Calculated properties

HSE06 hybrid DFT gives TaGaAl$_2$ (space group I4/mmm, no. 139) a lowest optical phonon at the zone centre (negative if imaginary) of 115.8 cm⁻¹. GGA-PBEsol gives Cu2CoBaO4 (space group P4/mmm) (cell parameters taken from SrCoCu2O4) a lowest optical phonon at the zone centre (negative if imaginary) of 106.4 cm⁻¹. r2SCAN meta-GGA gives Mo2CuAl (space group P4/mmm) (on the lattice of Ti2CuAl) a lowest optical phonon at the zone centre (negative if imaginary) of 125.3 cm⁻¹. SevenNet-l3i5 (machine-learned potential) predicts that NaInAs$_2$O$_7$ (space group C2, no. 5) has a lowest optical phonon at the zone centre (negative if imaginary) of 54.56 cm⁻¹. HSE06 hybrid DFT gives ZrWAg (space group P4/nmm, no. 129) a lowest optical phonon at the zone centre (negative if imaginary) of 88.62 cm⁻¹. r2SCAN meta-GGA predicts that YHf2N3 (space group I4/mmm) has a lowest optical phonon at the zone centre (negative if imaginary) of 129.3 cm⁻¹. PET-OMat-S (machine-learned potential) gives A15 Mo$_3$Ir a lowest optical phonon at the zone centre (negative if imaginary) of 93.19 cm⁻¹. r2SCAN meta-GGA gives CdO (space group R3m) a lowest optical phonon at the zone centre (negative if imaginary) of 37.29 cm⁻¹. HSE06 hybrid DFT gives Ca$_2$MgN$_6$C$_6$O$_6$ (space group R-3, no. 148) a lowest optical phonon at the zone centre (negative if imaginary) of 115.0 cm⁻¹. r2SCAN meta-GGA gives CaScCu$_2$Si$_2$ (space group P-3m1, no. 164) a lowest optical phonon at the zone centre (negative if imaginary) of 70.23 cm⁻¹. r2SCAN meta-GGA predicts that BaCaBeSb$_2$ (space group Cmc2$_1$, no. 36) (under biaxial strain of +1.6% in the (100) plane) has a lowest optical phonon at the zone centre (negative if imaginary) of 53.97 cm⁻¹. HSE06+D3 gives γ-GaSe (space group R3m) (-2% uniaxial strain along [1-100]) a lowest optical phonon at the zone centre (negative if imaginary) of 57.76 cm⁻¹.